Computed values

r2SCAN run on Cr1 Ga4 V4 (space group I4/mmm) finished: electron occupation of the 4p subshell per gallium atom = 2.4, gallium 4p band centre (filled states only, Fermi level at zero) = -3.81 eV